Computed values

- ordered Mg$_{0.75}$Zn$_{0.25}$Ga [P$\bar{1}$, triclinic], neutral magnesium-on-gallium antisite (MgGa), 32-atom simulation cell: HSE06 electronic DOS in a window of about ±0.4 eV centered on the Fermi energy 0.298 states/eV per atom
- Ca$_2$AgZn$_3$Sn$_4$ [P$\bar{4}$m2, tetragonal]: HSE06 electronic DOS in a window of about ±0.4 eV centered on the Fermi energy 0.204 states/eV per atom
- TiNbCAs [P$\bar{3}$m1, trigonal], nitrogen atom occupying a carbon lattice site (NC) (next to 6 Nb), site fraction 1/8: HSE06 electronic DOS in a window of about ±0.4 eV centered on the Fermi energy 0.229 states/eV per atom
- YAu$_8$Al$_2$ [C2/m, monoclinic], zirconium atom occupying an yttrium lattice site (ZrY), site fraction 1/4: r²SCAN electronic DOS in a window of about ±0.4 eV centered on the Fermi energy 0.280 states/eV per atom
- Mg3AgIn12 [P4/mmm], Ga substituting for In (site 2 of 5), 8.33% Ga: TM electronic DOS in a window of about ±0.4 eV centered on the Fermi energy 0.389 states/eV per atom
- tetragonal GeP, neutral phosphorus self-interstitial (P$_{i}$), 32-atom simulation cell: HSE06 electronic DOS in a window of about ±0.4 eV centered on the Fermi energy 0.225 states/eV per atom
- Sr$_2$PdZnAl$_6$ [R$\bar{3}$, rhombohedral], silicon atom occupying an aluminum lattice site (SiAl), site fraction 1/24: r²SCAN electronic DOS in a window of about ±0.4 eV centered on the Fermi energy 0.277 states/eV per atom
- Zr$_6$CoIn$_2$ [P$\bar{6}$2m, hexagonal], scandium atom occupying a zirconium lattice site (ScZr) (13-fold site), site fraction 1/18: r2SCAN+SOC electronic DOS in a window of about ±0.4 eV centered on the Fermi energy 1.044 states/eV per atom
- NbW4Mo [C2/m]: HSE06 electronic DOS in a window of about ±0.4 eV centered on the Fermi energy 0.355 states/eV per atom
- Ni$_2$AuIn [P4/mmm, tetragonal], neutral missing nickel atom (VNi), 32-atom simulation cell: r²SCAN (remark: doubtful: the average over energy may be far from the value at the Fermi level itself, and can even change the other way) electronic DOS in a window of about ±0.4 eV centered on the Fermi energy 0.548 states/eV per atom
- Ir$_2$CoAl$_3$ [P4/mmm, tetragonal], neutral missing cobalt atom (VCo), 24-atom simulation cell: r²SCAN electronic DOS in a window of about ±0.4 eV centered on the Fermi energy 0.223 states/eV per atom, spin polarization P close to the Fermi level 0.72 %, total magnetic moment per cell 1.526 Bohr magnetons, maximum local spin moment 0.859 Bohr magnetons
- V$_4$AuSiC$_2$ [P$\bar{6}$m2, hexagonal], neutral silicon-on-gold antisite (Si$_{Au}$), 32-atom simulation cell: r²SCAN electronic DOS in a window of about ±0.4 eV centered on the Fermi energy 0.696 states/eV per atom
- SrTiIr [P4/nmm, tetragonal]: LDA electronic DOS in a window of about ±0.4 eV centered on the Fermi energy 0.915 states/eV per atom
- Ag$_2$Cu [P3m1, trigonal], indium atom occupying a silver lattice site (InAg) (site 6 of 6), site fraction 1/24: PBEsol electronic DOS in a window of about ±0.4 eV centered on the Fermi energy 0.290 states/eV per atom
- Co$_2$Ni$_2$InSnSb$_2$ [Pmm2, orthorhombic]: PBEsol+SOC electronic DOS in a window of about ±0.4 eV centered on the Fermi energy 0.769 states/eV per atom
- ordered HfPdCuIn$_{0.5}$Ga$_{0.5}$ [P$\bar{4}$m2, tetragonal], neutral nitrogen interstitial defect (N$_{i}$), 32-atom simulation cell: r²SCAN electronic DOS in a window of about ±0.4 eV centered on the Fermi energy 0.320 states/eV per atom